Calculated properties

At the PET-OMat-S (machine-learned potential) level, Cu2AgGe (Fm-3m, cubic) shows an energy of formation of 0.10 eV/atom.
At the DFT-PBEsol level, MgGeN2 (I-42d, tetragonal) shows a static permittivity of 9.3.